When an N vacancy near the interface of SiO2 on Si3N4 (2.4 Å into the amorphous Si3N4 from interface 2, at a site bonded to 3 Si) is calculated with HSE06 (remark: one site in one model; this method missed its lab check), the Fermi level above the amorphous Si₃N₄ VBM at which charge states +1 and 0 have equal formation energy is 2.31 eV, the conduction band minimum of amorphous Si₃N₄ minus the (+1/0) charge transition level is 2.13 eV, the Fermi level above the amorphous SiO₂ VBM at which charge states +1 and 0 have equal formation energy is 4.64 eV, the conduction band minimum of amorphous SiO₂ minus the (+1/0) charge transition level is 2.83 eV, the Fermi level above the amorphous Si₃N₄ VBM at which charge states 0 and -1 have equal formation energy is 2.71 eV and the conduction band minimum of amorphous Si₃N₄ minus the (0/-1) charge transition level is 1.73 eV.
When an ordered monolayer of the aminosilane C16H37NSi (O-H* + R-SiMe2(NMe2) → O-SiMe2R* + HNMe2, R = dodecyl) on SiO₂(101) (α-cristobalite, 4.9 single Si-OH/nm²) (surface density 2.45 molecules per nm², 2 in each cell) is calculated with BEEF-vdW on rev-vdW-DF2 geometries (remark: not checked against measurements), the reaction energy per molecule relative to the uncoated surface and gas-phase molecules (negative = favorable) is -1.50 eV.
When B trapped at a vacancy of C in C1 Ta1 (Fm3̄m) is calculated with RPBE on rescaled r2SCAN geometries (remark: not checked against measurements), the base-10 logarithm of the number of vacancies per host atom needed to bind half of the boron atoms at 100 °C is -55.9, the base-10 logarithm of the number of vacancies per host atom needed to bind half of the boron atoms at 400 °C is -30.7 and the base-10 logarithm of the number of vacancies per host atom needed to bind half of the boron atoms at 800 °C is -19.1.
When interstitial O at the metastable form of the coincidence interface of Al-terminated θ-CuAl2(001) with N-terminated WC-type TaN(0001) (solute coverage 1 atom per 1.08 nm², 3:15 coincidence cell, 15° rotation, TaN strained 0.1% and -3.7%) is calculated with PBEsol (remark: the same calculation in r2SCAN missed its lab check; an idealized interface, with no sites tried inside the TaN; the clean interface may be only metastable; a lower structure may exist; the fracture surfaces are metastable; the conductor would break within itself first), the Rice-Wang ΔW_sep per solute, solute retained on the cleaved TaN surface (< 0 embrittling) is 1.27 eV.
When the reaction F* + BF2* → BF3 (ligand's removal by a reducing agent's fragment; following BF3 → BF2* + F*; the grafted B is bonded to one Ru of the surface) on uncovered Ru(0001) surface (periodic surface cell, 1.01 nm²) is calculated with RPBE//r2SCAN+rVV10 (remark: not checked against measurements), the energy of reaction to the separated products is -1.05 eV, the reaction energy with products still adsorbed is -0.34 eV and the E_des of the gaseous product is -0.70 eV.
We ran r2SCAN ΔSCF on a Ga atom (neighbours O at 1.83, 1.84, 1.88 and 1.88 Å; nearest metal Zn at 2.85 Å) in amorphous In-Ga-Zn oxide (In:Ga:Zn = 1:3:2) (defect-free, quenched sample 1) (remark: not checked against measurements; a learned potential made the glass) and found that its Ga 2p core-level shift (CLS) from the mean Ga binding energy in the pristine film is 0.11 eV.
When the reaction NH3* + I* → NH2* + HI* on Ru/Si-terminated CsCl-type RuSi(110) is calculated with harmonic transition-state theory on optB88-vdW//rev-vdW-DF2 (remark: the same calculation in rev-vdW-DF2 missed its lab check on barriers), the log10(k_f/s⁻¹) at 200 °C, per site at unit coverages is -5.9, the log10(k_f/s⁻¹) at 300 °C, per site at unit coverages is -2.8, the log10(k_f/s⁻¹) at 400 °C, per site at unit coverages is -0.6 and the common logarithm of the rate constant of the back reaction in s⁻¹ per site, at 300 °C and unit coverages is 11.0.
When the reaction acac* + HI* → Hacac* + I* on Co(0001) (Hacac: acetylacetone (enol), acac: acetylacetonate) is calculated with rev-vdW-DF2 (remark: not checked against measurements), the energy change of the surface reaction, each species adsorbed on its own is -1.39 eV.
When an O atom (bonded to 2 In and 1 Ga at 1.84 to 2.16 Å) in amorphous In-Ga oxide (In:Ga = 1:1) (defect-free, quenched sample 1) is calculated with r2SCAN with semicore states (remark: such values missed their lab check; a learned potential made the glass), the ¹⁷O C_Q is 3.90 MHz.
We ran PW6B95-D3(BJ)//ωB97X-D3(BJ) on RhH(acac)(CH₃) formation from Rh(acac) and CH₄ via gas-phase oxidative addition (acac: acetylacetonate) (remark: the same calculation in ωB97M-V missed its lab check on transition metals' reaction enthalpies; a ground state's spin is unsure) and found that its enthalpy of reaction at 298 K is -25.6 kJ mol⁻¹.
We ran r2SCAN (VASP) on O on As's site at the extrinsic stacking fault on (111) in As1 Ga1 (F4̄3m) (in the q = +1 charge state) (remark: not checked against measurements; uncertain by about 0.005 eV from the potential step across the fault) and found that its dopant segregation energy at the site closest to the fault plane, taken from the side of the polar fault with the lower dopant energy, negative values meaning segregation is favored is 0.021 eV and its dopant segregation energy at the most favorable site near the fault, taken from the side of the polar fault with the lower dopant energy, negative values meaning segregation is favored is -0.049 eV.
We ran r2SCAN+rVV10//rev-vdW-DF2 on SiCl₃N(CH₃)₂ adsorbed at the Ni-terminated (100) face of δ-Ni₂Si, with axes b < a < c (remark: the same calculation in rev-vdW-DF2 missed its lab check on binding energies) and found that its harmonic-oscillator adsorption free energy at 10 Pa, 200 °C is -0.22 eV, its harmonic-oscillator adsorption free energy at 10 Pa, 300 °C is 0.08 eV and its harmonic-oscillator adsorption free energy at 10 Pa, 400 °C is 0.37 eV.